Formula  Space group  System  Theory  Remark  Result  experiment
copper diselenide  Pnnm, #58  -  PBEsol  -  N(E) within ~0.2 eV of E_F 0.469 states/eV per atom; Drude ħω_p (rms average over x, y and z) 4.848 eV; directionally averaged resistivity–mean free path product 12.83 10⁻¹⁶ Ω m²  CuSe2 (phase not stated): plasma energy = 5.4 eV (approximate, free-carrier part with interband transitions removed, reflectivity Drude-oscillator fit)
Zr2CAs  P63/mmc, #194  -  r²SCAN  -  phonon-limited basal-plane resistivity at room temperature 32.25 μΩ-cm; ρ_c (phonon-limited, 300 K) 108.6 μΩ-cm; e-ph coupling constant 0.654; electronic mean free path at room temperature 3.559 nm  -
PdAuNiSn2  P3m1, #156  +1% biaxial strain in the (10-10) plane, other dimensions held  HSE06  without LO-TO splitting  maximum zone-center phonon frequency (no LO-TO splitting) 202 cm^-1  -
Zr3SSe5  P3m1, #156  +1% biaxial strain in the (0001) plane  HSE06+D3(BJ)  -  theoretical energy band gap 0.72 eV  -
half-Heusler HfIrSb  F-43m  -  HSE06  -  lowest Γ-point phonon frequency excluding acoustic modes (imaginary reported as negative) 166.7 cm^-1  -
Ga3NP2  Pmm2, #25  -  PBEsol  -  volume per atom 16.8 A^3/atom  -
GaAlP2  P3m1, #156  -  PBEsol  -  volume per atom 20.3 A^3/atom  -
La2TlTe  Cmcm  -  r²SCAN  -  heat of formation -1.21 eV per atom  -